{"compound": "gaseous BHF2", "system": "name: difluoroborane", "method": "PBE0-D3(BJ)//ωB97X-D3(BJ)", "vertical IE [eV]": 14.02}
{"compound": "gaseous AsMe2(iPr)", "system": "name: isopropyldimethylarsine", "method": "CCSD(T)//ωB97X-D3(BJ)", "vertical IE [eV]": 8.48, "IP_ad [eV]": 7.85}
{"compound": "gaseous Hf(NMe2)3(OMe)", "system": "name: tris(dimethylamido)(methoxo)hafnium", "method": "PBE0-D3(BJ)//ωB97X-D3(BJ)", "remark": "not checked against measurements", "vertical IE [eV]": 7.33, "IP_ad [eV]": 6.80}
{"compound": "gaseous Se(SiH3)Cl", "system": "name: chloro(silyl)selenium", "method": "B2GP-PLYP-D3(BJ)//ωB97X-D3(BJ)", "remark": "not checked against measurements", "vertical IE [eV]": 9.16, "IP_ad [eV]": 8.90, "electron affinity (vertical) [eV]": 0.52, "adiabatic electron affinity (AEA) [eV]": 1.93, "VDE (anion) [eV]": 3.38}
{"compound": "gaseous ZnEt(iBu)", "system": "name: ethyl(isobutyl)zinc", "method": "r2SCAN-D4//ωB97X-D3(BJ)", "remark": "this method's mean absolute error is over its lab check's limit", "vertical IE [eV]": 8.17}
{"compound": "gaseous B(OiPr)", "system": "name: isopropoxoboron", "method": "B2GP-PLYP-D3(BJ)//ωB97X-D3(BJ)", "remark": "not checked against measurements", "vertical IE [eV]": 8.78, "IP_ad [eV]": 8.41}
{"compound": "gaseous Ru(CO)3(tBu-dad)", "system": "name: tricarbonyl(1,4-di-tert-butyl-1,4-diazabutadiene)ruthenium", "method": "PBE0-D3(BJ)//ωB97X-D3(BJ)", "remark": "not checked against measurements", "vertical IE [eV]": 6.33, "IP_ad [eV]": 6.10, "electron affinity (vertical) [eV]": 0.69, "adiabatic electron affinity (AEA) [eV]": 1.21, "VDE (anion) [eV]": 1.58}
{"compound": "gaseous RhI(CO)3", "system": "name: tricarbonyliodorhodium", "method": "ωB97M-V//ωB97X-D3(BJ)", "remark": "not checked against measurements", "vertical IE [eV]": 8.58, "IP_ad [eV]": 8.58, "adiabatic electron affinity (AEA) [eV]": 1.63}
{"compound": "gaseous AlMe(OMe)", "system": "name: methoxo(methyl)aluminium", "method": "CCSD(T)//ωB97X-D3(BJ)", "remark": "not checked against measurements", "vertical IE [eV]": 7.27, "IP_ad [eV]": 6.38, "electron affinity (vertical) [eV]": 0.84, "adiabatic electron affinity (AEA) [eV]": 1.17, "VDE (anion) [eV]": 1.40}
{"compound": "gaseous WFCl2", "system": "name: dichlorofluorotungsten", "method": "r2SCAN-D4//ωB97X-D3(BJ)", "remark": "not checked against measurements", "vertical IE [eV]": 8.44, "electron affinity (vertical) [eV]": 1.23}
{"compound": "gaseous CH2CHO", "system": "name: vinoxy radical", "method": "PBE0-D3(BJ)//ωB97X-D3(BJ)", "remark": "not checked against measurements", "vertical IE [eV]": 10.11, "adiabatic IP (cation undergoes rearrangement) [eV]": 9.19, "electron affinity (vertical) [eV]": 1.55, "VDE (anion) [eV]": 1.83}
{"compound": "gaseous Zr(CH2Ph)Cl3", "system": "name: (benzyl)trichlorozirconium", "method": "PBE0-D3(BJ)//ωB97X-D3(BJ)", "remark": "not checked against measurements", "vertical IE [eV]": 8.42, "adiabatic IP (cation undergoes rearrangement) [eV]": 7.51, "electron affinity (vertical) [eV]": 0.87, "adiabatic electron affinity including structural rearrangement of the anion [eV]": 1.38, "vertical detachment energy of the isomerized anion [eV]": 1.80}
{"compound": "gaseous GaBr3(thf)", "system": "name: tribromo(tetrahydrofuran)gallium", "method": "B2GP-PLYP-D3(BJ)//ωB97X-D3(BJ)", "remark": "not checked against measurements", "vertical IE [eV]": 10.02, "IP_ad [eV]": 9.21, "EA_ad (anion is a loosely bound fragment complex) [eV]": 1.03, "anion VDE (anion is a weakly bound complex of fragments) [eV]": 3.29}
{"compound": "gaseous ZnEt2", "system": "name: diethylzinc (DEZ)", "method": "B2GP-PLYP-D3(BJ)//ωB97X-D3(BJ)", "vertical IE [eV]": 8.59}
{"compound": "gaseous MoO2(OMe)", "system": "name: methoxodioxomolybdenum", "method": "B2GP-PLYP-D3(BJ)//ωB97X-D3(BJ)", "remark": "not checked against measurements", "vertical IE [eV]": 8.54, "IP_ad [eV]": 8.30, "electron affinity (vertical) [eV]": 1.44, "adiabatic electron affinity (AEA) [eV]": 1.70, "VDE (anion) [eV]": 1.79}
{"compound": "gaseous Sb(NH2)3", "system": "name: triamidoantimony", "method": "ωB97M-V//ωB97X-D3(BJ)", "remark": "not checked against measurements", "vertical IE [eV]": 8.76, "IP_ad [eV]": 8.18}
{"compound": "gaseous Si(OH)2", "system": "name: dihydroxosilicon", "method": "ωB97M-V//ωB97X-D3(BJ)", "remark": "not checked against measurements", "vertical IE [eV]": 9.74, "IP_ad [eV]": 9.12}
{"compound": "gaseous GaCl2Br", "system": "name: bromodichlorogallium", "method": "B2GP-PLYP-D3(BJ)//ωB97X-D3(BJ)", "vertical IE [eV]": 11.28}
{"compound": "gaseous CHClBr", "system": "name: bromochloromethyl radical", "method": "ωB97M-V//ωB97X-D3(BJ)", "remark": "not checked against measurements", "vertical IE [eV]": 8.40, "electron affinity (vertical) [eV]": 0.51, "adiabatic electron affinity (AEA) [eV]": 1.53, "VDE (anion) [eV]": 2.65}
{"compound": "gaseous Ge(SH)4", "system": "name: tetrakis(sulfanyl)germane", "method": "B2GP-PLYP-D3(BJ)//ωB97X-D3(BJ)", "remark": "not checked against measurements", "vertical IE [eV]": 9.31, "IP_ad [eV]": 8.95, "adiabatic electron affinity (AEA) [eV]": 1.01, "VDE (anion) [eV]": 2.42}
{"compound": "gaseous SnMe2(vinyl)", "system": "name: dimethyl(vinyl)tin", "method": "PBE0-D3(BJ)//ωB97X-D3(BJ)", "remark": "not checked against measurements", "vertical IE [eV]": 7.10, "IP_ad [eV]": 6.25, "electron affinity (vertical) [eV]": 0.97, "adiabatic electron affinity (AEA) [eV]": 1.60, "VDE (anion) [eV]": 2.09}
{"compound": "gaseous BiF5", "system": "name: bismuth pentafluoride", "method": "CCSD(T)//ωB97X-D3(BJ)", "remark": "not checked against measurements", "vertical IE [eV]": 15.25, "IP_ad [eV]": 13.57, "electron affinity (vertical) [eV]": 3.34, "adiabatic electron affinity (AEA) [eV]": 4.24, "VDE (anion) [eV]": 4.99}
{"compound": "gaseous LaCl2(SMe)", "system": "name: dichloro(methanethiolato)lanthanum", "method": "r2SCAN-D4//ωB97X-D3(BJ)", "remark": "not checked against measurements", "vertical IE [eV]": 9.00, "adiabatic IP (cation undergoes rearrangement) [eV]": 8.17, "electron affinity (vertical) [eV]": 1.24, "adiabatic electron affinity (AEA) [eV]": 1.33, "VDE (anion) [eV]": 1.40}
{"compound": "gaseous CuH(vtms)", "system": "name: hydrido(vinyltrimethylsilane)copper", "method": "B2GP-PLYP-D3(BJ)//ωB97X-D3(BJ)", "remark": "not checked against measurements; the double hybrid and the other functionals disagree", "vertical IE [eV]": 9.19}
{"compound": "gaseous MoCl2(NCMe)", "system": "name: (acetonitrile)dichloromolybdenum", "method": "B2GP-PLYP-D3(BJ)//ωB97X-D3(BJ)", "remark": "not checked against measurements", "vertical IE [eV]": 8.40, "adiabatic IP (cation undergoes rearrangement) [eV]": 7.54, "electron affinity (vertical) [eV]": 1.30}
{"compound": "gaseous Hf(NEt2)2", "system": "name: bis(diethylamido)hafnium", "method": "PBE0-D3(BJ)//ωB97X-D3(BJ)", "remark": "not checked against measurements", "vertical IE [eV]": 5.72, "adiabatic IP (cation undergoes rearrangement) [eV]": 4.95}
{"compound": "gaseous TiCl3(NCO)", "system": "name: trichloro(isocyanato)titanium", "method": "B2GP-PLYP-D3(BJ)//ωB97X-D3(BJ)", "remark": "not checked against measurements", "vertical IE [eV]": 11.46, "IP_ad [eV]": 11.01, "electron affinity (vertical) [eV]": 2.07, "adiabatic electron affinity (AEA) [eV]": 2.68, "VDE (anion) [eV]": 3.14}
{"compound": "gaseous GeMe(NMe2)", "system": "name: (dimethylamido)(methyl)germanium", "method": "CCSD(T)//ωB97X-D3(BJ)", "remark": "not checked against measurements", "vertical IE [eV]": 8.27, "IP_ad [eV]": 7.88, "adiabatic electron affinity (AEA) [eV]": 0.07, "VDE (anion) [eV]": 0.42}
{"compound": "gaseous SeEtCl", "system": "name: chloro(ethyl)selenium", "method": "B2GP-PLYP-D3(BJ)//ωB97X-D3(BJ)", "remark": "not checked against measurements", "vertical IE [eV]": 8.69, "IP_ad [eV]": 8.61, "electron affinity (vertical) [eV]": 0.05, "adiabatic electron affinity (AEA) [eV]": 1.46}
{"compound": "gaseous FeBr", "system": "name: iron monobromide", "method": "r2SCAN-D4//ωB97X-D3(BJ)", "remark": "not checked against measurements; a ground state's spin is unsure", "vertical IE [eV]": 7.98, "IP_ad [eV]": 7.83, "electron affinity (vertical) [eV]": 1.72, "adiabatic electron affinity (AEA) [eV]": 1.73}
{"compound": "gaseous NFBr", "system": "name: bromofluoronitrogen", "method": "B2GP-PLYP-D3(BJ)//ωB97X-D3(BJ)", "remark": "not checked against measurements", "vertical IE [eV]": 10.55, "IP_ad [eV]": 10.37, "electron affinity (vertical) [eV]": 1.27, "EA_ad (anion is a loosely bound fragment complex) [eV]": 1.99, "anion VDE (anion is a weakly bound complex of fragments) [eV]": 3.25}
{"compound": "gaseous W(O)H2", "system": "name: dihydridooxotungsten", "method": "PBE0-D3(BJ)//ωB97X-D3(BJ)", "remark": "not checked against measurements", "vertical IE [eV]": 9.60, "IP_ad [eV]": 8.40, "electron affinity (vertical) [eV]": 1.17}